BeAuVO4 (space group I-4), on the lattice of BeAgVO4
functional: GGA-PBEsol
remark: doubtful
relative permittivity ε_r (electronic contribution, averaged over directions): 6.360
orientationally averaged refractive index in the long-wavelength limit: 2.522

SrAg2SiS4 (space group I222)
functional: GGA-PBEsol
remark: doubtful
relative permittivity ε_r (electronic contribution, averaged over directions): 6.920
orientationally averaged refractive index in the long-wavelength limit: 2.631

NaLi3B2F10 (space group C2/m)
functional: r2SCAN+D3(BJ)
relative permittivity ε_r (electronic contribution, averaged over directions): 1.806
orientationally averaged refractive index in the long-wavelength limit: 1.344

Ba2C3 (space group Pnnm)
functional: r²SCAN
remark: doubtful
relative permittivity ε_r (electronic contribution, averaged over directions): 6.663
orientationally averaged refractive index in the long-wavelength limit: 2.581